First-principles data

The (11-20) surface of B13C2 (space group R-3m) was studied in DFT (r2SCAN), where its surface energy equals 3.06 J/m².
The (201) surface of TiTaN (space group Cmmm) was studied in DFT (r2SCAN), where its surface energy equals 2.23 J/m².
Within DFT (r2SCAN), the (1 1 0) facet of molybdenum monoboride (MoB) (space group I4_1/amd, tetragonal) is found to have a surface energy of 2.80 J/m².
Within DFT (r2SCAN), the (1 1 0) facet of Ba8MgZn15O24 (space group Fmm2, orthorhombic) is found to have a surface energy of 1.07 J/m².